Calculated properties

Calculations on hcp Nb (space group P63/mmc) with LDA yield a crystallographic density Dx of 8.758 g/cm³, an average nearest-neighbour interatomic distance of 2.808 Å, a cell length a of 2.808 Å, a unit cell dimension c of 5.158 Å and a Nb-site bond length averaged over the 12 nearest neighbours of 2.927 Å. In experiments on Nb (Im-3m), the density is 8.59 g/cm³.